trigonal Sc4Sb2AsP (space group P-3m1) / PBEsol (remark: without LO-TO splitting) / highest zone-center phonon frequency: 296 cm-1